We ran transition-state theory on HSE06-D3(BJ)//r2SCAN+rVV10 with a ωB97M-V cluster correction on the reaction H(g) + Cl* → HCl(g) (abstraction by a radical) at a surface Si atom on Cl-covered Si(001)-2×1, strained by −1.5% in its plane (2.29 nm² cell) (remark: r2SCAN+rVV10 missed its lab check on barriers) and found that its log10 r (r in s⁻¹ per free site), from the gas phase at 1 Torr and 400 °C is 1.8, its log10 r (r in s⁻¹ per free site), from the gas phase at 1 Torr and 600 °C is 2.8, its log10 r (r in s⁻¹ per free site), from the gas phase at 1 Torr and 800 °C is 3.4 and its log10 r (r in s⁻¹ per free site), from the gas phase at 1 Torr and 1000 °C is 3.8.
When the etch step (*O)SiF3 + FNO(g) → *ONO + SiF4(g) (FNO breaking the last Si-O back bond; once the site has reacted with 1 HF) on amorphous SiO2 with 4.1 F per nm² (at the Si that starts bonded to F at 1.56, F at 1.57, F at 1.57 and O at 1.61 Å, whose 1.61 Å bond breaks, 1.45 nm² cell) is calculated with transition-state theory on HSE06-D3(BJ)//r2SCAN+rVV10 with a ωB97M-V cluster correction (remark: r2SCAN+rVV10 missed its lab check on barriers; a lower path may exist; one patch of a glass that a learned potential made; one site of one small amorphous model; the surface is metastable, as it has a lower form), the log₁₀ of the barrier-crossing rate (s⁻¹ per free site) from the gas phase at 25 °C and 1 Torr is -6.0, the log₁₀ of the barrier-crossing rate (s⁻¹ per free site) from the gas phase at 250 °C and 1 Torr is -3.2, the log₁₀ of the barrier-crossing rate (s⁻¹ per free site) from the gas phase at 600 °C and 1 Torr is -1.5, the log10 k (k in s⁻¹, reaction from the adsorbed state, 25 °C) is 1.9 and the log10 k (k in s⁻¹, reaction from the adsorbed state, 250 °C) is 5.4.